Calculated properties

HSE06 gives the zirconium vanadium nitride ZrV₂N₃ in P4/nmm a computed bandgap of 0.00 eV.
mBEEF gives TaNbWC2 in P2/m a computed bandgap of 0.00 eV.
PBEsol predicts that the francium gold sulfide FrAuS in Cmcm has a computed bandgap of 1.57 eV.
DSH gives the rubidium strontium tantalum oxide RbSr₂TaO₅ in Immm a computed bandgap of 6.50 eV.
PBEsol predicts that Be₅MgS₂Te₄ in P3m1 has a computed bandgap of 0.51 eV.
DD-r²SCANH gives AgScSeTe in R-3m (P = 1 GPa) a computed bandgap of 1.67 eV.
LDA predicts that CaSnTe2 in P4/mmm has a computed bandgap of 0.33 eV.
r²SCAN+rVV10 predicts that Ba2Sb2O7 in Imma has a computed bandgap of 1.90 eV.
PBEsol gives the strontium gallium aluminum sulfide SrGaAlS₄ in P4/nbm a computed bandgap of 3.12 eV.
rVV10 predicts that Ga2Se2S in Cm has a computed bandgap of 0.49 eV.
HSE06 predicts that B₃As₂Sb in Imm2 has a computed bandgap of 1.53 eV.
HSE06 gives the Al-Sn compound Al₅Sn in Cmmm a computed bandgap of 0.00 eV.
vdW-DF-cx predicts that the tantalum germanide TaGe in P2₁3 has a computed bandgap of 0.00 eV.
AM05 gives Ba₄SiGeS₄Se₄ in Pm (+1.5% axial strain along [010] at fixed cross-section) a computed bandgap of 2.18 eV.
HSE06 gives SrRhSn in P4/nmm (+1% uniaxial strain along [110]) a computed bandgap of 0.00 eV.
HISS predicts that the Ti-Ag-Zn-Sn compound TiAgZnSn in P4mm has a computed bandgap of 0.00 eV.
r²SCAN gives the barium gold cadmium arsenide Ba₃Au₂Cd₂As₄ in P-3m1 (using the Ba₃Au₂Zn₂As₄ cell parameters) a computed bandgap of 0.00 eV.
HSE06 gives Rb2PdH6 in Fm-3m (-1.6% uniaxial strain along [110]) a computed bandgap of 4.45 eV.
r²SCAN gives CsO₃Br in R3m a computed bandgap of 4.48 eV.
HSEsol predicts that the calcium gold selenide CaAu₂Se₂ in P-3m1 (remark: doubtful: the k-points may have missed a band edge, or a crossing of bands) has a computed bandgap of 0.20 eV.
PBEsol+D3(BJ) gives Al5As4Sb in I-4m2 (-0.5% uniaxial strain along [001]) a computed bandgap of 1.08 eV.
DSH predicts that the magnesium zinc oxide Mg₅ZnO₆ in P-3m1 (P = 5 GPa) has a computed bandgap of 7.30 eV.
HSE06 gives CaSr₃K₂Rb₂P₄ in Fmm2 a computed bandgap of 1.75 eV.
AM05 predicts that the magnesium rhodium nitride MgRhN in P4₂/mmc has a computed bandgap of 0.00 eV.
r²SCAN+SOC predicts that the titanium molybdenum niobium carbide TiMoNbC₃ in C2 has a computed bandgap of 0.00 eV.
B3PW91 gives the copper chromium oxide CuCrO₂ in Cmcm (remark: doubtful: the step to a band edge, which was taken from another method's bands, may not hold here) a computed bandgap of 3.48 eV. As measured, CuCrO2 (R-3m) has a band gap of 3.2 eV.
HSE06 predicts that TiPtSi in P63mc (on the lattice of TiCoSi) has a computed bandgap of 0.00 eV.
HSE06 predicts that CaSrN₂H in P-1 has a computed bandgap of 0.00 eV.
MS-B86bl predicts that the hafnium gallium carbide Hf₂GaC in R-3m has a computed bandgap of 0.00 eV.
evGW0@PBEsol gives SiGe in Pmma a computed bandgap of 0.89 eV. Experimentally, Si0.5Ge0.5 (alloy, amorphous) has an optical gap of 1.45 eV (film, hydrogenated a-Si,Ge:H, about 50 at.% Ge, glow discharge, Tauc plot).
PBEsol gives AlYCO in R-3m a computed bandgap of 0.53 eV.
r²SCAN gives Ag₃CuSi₂Se₆ in P1 (P = 1 GPa) a computed bandgap of 0.94 eV.